Calculated properties

## Fe5Co2Ni (F222)
MN15-L results
magnetic moment per atom: 2.33 Bohr magnetons per atom

## Co₈MoTi₂W (P3m1)
GGA-PBEsol results
magnetic moment per atom: 0.40 Bohr magnetons per atom

## Ag₂Co₂O₆Te (C2/m)
HSE results
magnetic moment per atom: 0.55 Bohr magnetons per atom

## Al₄Co₄Ir₂NiPtTi₄ (I4̄2m), uniaxial [001] strain of +2%
r²SCAN results
magnetic moment per atom: 0.37 Bohr magnetons per atom